Computed values

Formula, Symmetry, measured, Functional, Formation energy [eV/atom]
CuNi₂Mo, Pmmn, -, DFT (r2SCAN), 0.1
Sc₃Sr₃Sb₄, C2/m, -, DFT (r2SCAN), -1.1
FeNaSe₂, P3m1, -, DFT (r2SCAN), -0.6
V2GaN, P63/mmc, -, DFT (r2SCAN), -0.9
RhSc₃O₆, R3, -, r2SCAN+rVV10, -3.1
Fe₄NaSb₁₂, Cm, -, DFT (r2SCAN), 0.1
GaSi₃N₅, Pna2₁, -, DFT (r2SCAN), -1.1
NiScAs, P6̄2m, -, r2SCAN+rVV10, -1.1
SnAlCa, P6₃/mmc, -, DFT (r2SCAN), -0.5
Zn₂OTe, Cm, -, r2SCAN+rVV10, -0.9
Pd₅Ni₃Te, C2/m, -, DFT (r2SCAN), -0.1
NbN, Fm-3m, NbN (hexagonal): formation enthalpy -55.9 kcal/mol (298 K), DFT (r2SCAN), -1.1
MoTiCrO₆, P4̄2₁m, -, r2SCAN+U, -2.5
GeIrF₈, Pca2₁, -, r2SCAN+rVV10, -2.1
Cu2PSe4F, P-1, -, r2SCAN+rVV10, -0.5
AlGe₃MoN₅, P3̄m1, -, DFT (r2SCAN), -0.5